* H2PO4⁻-mediated Si–N bond breaking in the Si(NH2)3-N(SiH3)2 cluster model of silicon nitride in water, associative attack at 1 molar etchant, with 3 more water molecules included explicitly: PBE0-D3(BJ)/SMD//B3LYP-D4 (remark: this method missed its lab check; the change with temperature is unreliable; probably overstates the barrier, as another protonated group would leave first; ωB97M-V's Si-N barriers are far below those from measured etch rates) log10 of the Eyring rate per bond in s⁻¹ (80 °C, 1 mol/L of etchant) 4.8, log10 of the Eyring rate per bond in s⁻¹ (160 °C, 1 mol/L of etchant) 4.8